First-principles data

Crystal	Symmetry	System	Functional	Result	experiment
cubic barium titanate	#221	-	DFT-PBEsol	average electron effective mass 0.57 m_0	BaTiO3 (phase not stated): electron mass = 10 m_e (smallest effective mass, slightly oxygen-deficient)
Sn₂GeSiO₈	#10	+1.5% biaxial strain parallel to (001)	DFT-PBE	harmonic mean of the directional hole effective masses 1.685 m_0; E(ε) − E(0) 4.690 meV atom⁻¹; mean biaxial stress (tension positive) 4.683 GPa	-